Simulation summary

| Crystal | System | Theory | Remark | Result |
|---|---|---|---|---|
| gaseous Hf(SiCl3)Cl3 | - | PBE0-D3(BJ) | - | Hf-Si distance (centre to ligand) 2.707 Å; Hf-Cl distance (centre to ligand) 2.293 Å; intrinsic atomic orbital charge on the central Hf 1.12 e; Bader charge on the central Hf 2.25 e |
| gas-phase reaction HfI4 + SiH(OSiH3)3 → Hf(Si(OSiH3)3)I3 + HI | second reactant: a molecular model of a hydride; surface modeled: silica | ωB97X-D3(BJ) | the new group bends back onto the metal, which a surface may not allow | Hf-Si distance (new bond in the first product) 2.59 Å; Hf-Si Mayer bond order (new bond in the first product) 0.91; Hirshfeld charge on the Hf in the first product 0.37 e |
| gas-phase reaction HfCp2Cl2 + SiH(OSiH3)3 → Hf(Si(OSiH3)3)CpCl2 + CpH | second reactant: a molecular model of a hydride; surface modeled: silica | ωB97X-D3(BJ) | - | Hf-Si distance (new bond in the first product) 2.68 Å; Hf-Si Mayer bond order (new bond in the first product) 0.92; Hirshfeld charge on the Hf in the first product 0.49 e; H-C distance (new bond in the second product) 1.11 Å; H-C Mayer bond order (new bond in the second product) 0.92 |